DFT results

Calculations on LuLaO₃ in P2₁/m with HSE06 yield a formation energy of -3.52 eV per atom.
Calculations on Lu₂O₅S in P1̄ with HSE06 yield a calculated band gap of 6.30 eV.
Calculations on LiLuPtSn in F-43m with PBE yield a formation energy of -0.89 eV per atom.
With LDA, we obtain for SrCu2GeSe4 in Ama2 (compare: mixture) a calculated band gap in LDA of 0.69 eV.
With r2SCAN, we obtain for Mn₆MgSi₆ in P6/mmm a volume of 13.1 Å³ per atom.
With r2SCAN, we obtain for Re₂BaP₂ in I4/mmm a formation energy of -0.63 eV per atom.
Calculations on CaSrBaP₂ in P3m1 with DD-r²SCANH with spin-orbit coupling yield a calculated band gap of 2.55 eV.
With r²SCAN+U, we obtain for CrFe₂ZnO₆ in R3 a calculated least direct gap of 0.75 eV.